Calculated properties

PbThNa2SeS3 (Pm)
functional: r²SCAN
orientationally averaged effective hole mass (harmonic average): 0.849 mₑ

Zn3MgSe2Te2 (P3m1)
functional: r²SCAN
orientationally averaged effective hole mass (harmonic average): 0.339 mₑ

CsKBi2O4 (C2)
functional: r2SCAN+D3(BJ)
orientationally averaged effective hole mass (harmonic average): 1.941 mₑ

CsKTe (F-43m)
functional: mBEEF
remark: doubtful
orientationally averaged effective hole mass (harmonic average): 2.557 mₑ

Cd3Zn2Se4Te (Imm2)
functional: optPBE-vdW
remark: doubtful: the gap is so narrow that the bands may be inverted
orientationally averaged effective hole mass (harmonic average): 0.536 mₑ

MgSiAs2 (Cm)
functional: r²SCAN
orientationally averaged effective hole mass (harmonic average): 0.586 mₑ

TiZrHfS6 (Cm)
functional: TASK
orientationally averaged effective hole mass (harmonic average): 0.797 mₑ

Cu2BiYO4 (P-3m1), (1,1) superlattice
functional: PBEsol
orientationally averaged effective hole mass (harmonic average): 1.592 mₑ
median energy of optical transitions: 4.926 eV

Mg3Zn3HfO8 (C2/m)
functional: SOGGA
remark: doubtful
orientationally averaged effective hole mass (harmonic average): 0.833 mₑ

CaSr4S5 (I4/mmm)
functional: SOGGA11
orientationally averaged effective hole mass (harmonic average): 0.559 mₑ

B2NP (Pmn21)
functional: HSE06
orientationally averaged effective hole mass (harmonic average): 0.346 mₑ
G_H: 219.7 GPa
polycrystalline Young's modulus (Hill): 503.6 GPa
ν_VRH: 0.146
Vickers hardness H_V from an empirical formula: 33.17 GPa
polycrystalline longitudinal sound velocity: 12.80 km/s

CaCsBN2 (I-4m2)
functional: PBEsol
orientationally averaged effective hole mass (harmonic average): 1.452 mₑ